Simulation summary

| Crystal | Space group | System | Functional | Result |
|---|---|---|---|---|
| BaFeCoP2 | I-4m2, no. 119 | neutral antisite iron on the cobalt sublattice (FeCo), 25-atom cell, chemical potentials of the pure elements | vdW-DF2 | formation energy E_f -0.01 eV |
| MgAg2Zn | Fm-3m, no. 225 | - | r2SCAN | formation enthalpy -0.13 eV per atom |